DFT results

Compound	System	Functional	Remark	Common logarithm of the rate coefficient in s⁻¹ for reaction from the adsorbed state at T = 100 °C	Common logarithm of the rate coefficient in s⁻¹ for reaction from the adsorbed state at T = 200 °C	Common logarithm of the rate coefficient in s⁻¹ for reaction from the adsorbed state at T = 300 °C	Common logarithm of the rate coefficient in s⁻¹ for reaction from the adsorbed state at T = 400 °C
α-cristobalite SiO2(101) slab with 4.9 single Si–OH groups per square nanometer of surface	reaction O-H* + SiHMe(OEt)2 → O-SiHMe(OEt)* + EtOH (first ligand exchange), 1.63 nm² surface cell	transition-state theory on r2SCAN+rVV10	this method missed its lab check on barriers	-2.1	1.0	3.1	4.5